DFT results

Crystal; Symmetry; System; Functional; Share of Se p at the bottom of a free layer's empty states [%]
trigonal Bi2 Ge2 Se5; P-3m1; orbitals: Bi Ge Se; r2SCAN+rVV10; 3
Cu2CrSe4; P-42m; orbitals: Cr Cu Se; r2SCAN+rVV10; 14